First-principles data

Calculations on the bismuth copper selenide BiCu₂Se₃ [#12] with r2SCAN+rVV10 yield a Drude plasma frequency of 2.22 eV, a Fermi velocity vF (rms) of 2.51 ×10⁵ m/s, a ρ0 × λ of 26.4 ×10⁻¹⁶ Ω m², a lowest plasma frequency ωp of 1.53 eV, a Drude plasma energy (maximum over directions) of 3.01 eV and a resistivity scaling figure of merit ρλ for the best axis of 14.9 ×10⁻¹⁶ Ω m².
Calculations on intermetallic Ti₃Ru₂Au [#123] with r²SCAN yield a 3d-projected electron count per Ti site in the occupied bands of 2.8, a band center ε_3d − EF of occupied Ti states of -2.46 eV, a 4d-projected electron count per Ru site in the occupied bands of 7.4, a band center ε_4d − EF of occupied Ru states of -3.09 eV, a 5d-projected electron count per Au site in the occupied bands of 9.6 and a band center ε_5d − EF of occupied Au states of -5.30 eV.